DFT results

1. a free-standing (110) film of 2 cation layers cut from rutile (P42/mnm) SnO2, bare: PBEsol on r2SCAN+rVV10 geometries (remark: not checked against measurements) surface energy γ (mean of both faces) 1.0 J/m^2, energy difference ΔE relative to the bulk tetragonal rutile (P42/mnm) phase 685.8 meV per cation, magnitude of the vacuum-level offset between the two faces 0.00 eV
2. Pbcn ZrO₂ (010) slab in vacuum (6 cation layers), indexed with a = 5.0 Å, b = 5.6 Å, c = 5.2 Å, coverage of 1 H₂O per 26 Å² on each surface: HSE06 on r2SCAN+rVV10 geometries (remark: the same calculation in r2SCAN+rVV10 missed its lab check; the Pbcn crystal isn't quite a minimum; it may have no barrier to the lower form; only metastable) surface energy γ (mean of both faces, relative to the crystal and free H2O at 0 K) 0.5 J/m^2
3. (0001)-cut slab of B4 (wurtzite, P63mc) AlN with 2 cationic layers and vacuum on both sides, 2×2 surface unit cell (33 Å²) with 3 each of OH⁻ and H⁺ adsorbed on the positive and negative sides, respectively: LDA on r2SCAN+rVV10 geometries (remark: not checked against measurements; it may have no barrier to the lower form; only metastable) surface energy γ (mean of both faces, relative to the crystal and free H2O at 0 K) 0.0 J/m^2, E_rel (refs. bulk P63mc WZ and free H₂O, 0 K) -23.9 meV per cation
4. nickel(223) (space group Fm-3m), miscut from (111), without reconstruction: DFT (PBEsol) (remark: not checked against measurements) surface energy γ 2.5 J/m^2; vs measured: Ni (Fm-3m): mean surface energy = 2.28 J/m² (solid-vapor surface)
5. freestanding (110)-oriented rutile GeO₂ (P42/mnm) film 4 cation layers thick, 2×1 slab, coverage of 2 NH₃ per 36 Å² on each face: r2SCAN+rVV10 (remark: not checked against measurements) surface energy γ (mean of both faces, relative to the crystal and free NH3 at 0 K) 0.0 J/m^2, energy with respect to bulk rutile (P42/mnm) and gas-phase NH₃ at 0 K -2.3 meV per cation, adsorption energy per NH₃ relative to the bare film (negative if favorable) -1.599 eV
6. isolated slab with 4 metal-atom layers built from bulk ferroelectric Pca21 HfO₂ in the (001) orientation, polar c axis, 1 O²⁻ moved from the negative face to the positive face per 1×2 surface supercell of 52 Å²: one-shot HSE06 on r2SCAN+rVV10 orbitals and geometries (remark: not checked against measurements; it may have no barrier to the lower form; only metastable) surface energy γ (mean of both faces) 1.9 J/m^2, total energy relative to the bulk m-phase (P21/c) 866.0 meV per cation
7. a free-standing (010) film of 12 cation layers cut from θ (C2/m) Al2O3, indexed on a 11.8 × 2.9 × 5.6 Å cell, bare: PBEsol on r2SCAN+rVV10 geometries (remark: not checked against measurements) surface energy γ (mean of both faces) 1.8 J/m^2, energy above bulk α (corundum, R-3c) 389.4 meV per cation, magnitude of the vacuum-level offset between the two faces 0.00 eV
8. Pt (space group Fm-3m), (701) surface, unreconstructed, vicinal to (100): r2SCAN+rVV10 on rescaled PBEsol geometries (remark: not checked against measurements) surface energy γ 2.4 J/m^2; vs measured: Pt (Fm-3m): mean surface energy = 2.28 J/m² (at the melting point)
9. a free-standing (100) film of 6 cation layers cut from cubic (fluorite, Fm-3m) CeO2, with 1 × (O replaced by 2 Cl) on each face per 29 Å² cell: r2SCAN+rVV10 (remark: not checked against measurements) surface energy γ (mean of both faces, relative to the crystal and free HCl and H2O at 0 K) 0.7 J/m^2, energy relative to the bulk cubic (fluorite, Fm-3m) phase and free HCl and H2O at 0 K 210.7 meV per cation, reaction energy relative to the bare film per O replaced by 2 Cl, consuming HCl and releasing H₂O (negative if favorable) -2.263 eV, magnitude of the vacuum-level offset between the two faces 0.00 eV, ionisation energy change ΔIE from the bare film (bulk band-edge reference, two-face average) 1.46 eV
10. titanium mononitride(375) (space group Fm-3m), Ti-terminated (111) terraces with unreconstructed steps, runner-up edge termination in PBEsol at μ halfway between the pure-element limits, least-coordinated atom Ti with 2 neighbours, stoichiometric: DFT (PBEsol) (remark: not checked against measurements) surface energy γ (chemical potentials midway between the pure elements' limits) 4.0 J/m^2
11. WSi2, (4 3 -1) surface, C11b structure, unreconstructed, vicinal to (110), lowest-energy edge termination in PBEsol at midway chemical potentials, whose least coordinated atom is Si with 5 neighbours, stoichiometric: LDA on rescaled PBEsol geometries (remark: not checked against measurements) surface energy γ 2.7 J/m^2